DFT results

r2SCAN+rVV10 run on tetragonal lithium lead bromide LiPb2Br5 [#140] finished: formation energy = -1.15 eV/atom
r²SCAN run on monoclinic GaSi3P [#9] finished: formation energy = -0.11 eV/atom
PBEsol run on Tl2Pd5Se6 [R-3m] finished: formation energy = -0.35 eV/atom
r2SCAN+rVV10 run on Ba3CaLa8Se16 [P-4] finished: formation energy = -2.37 eV/atom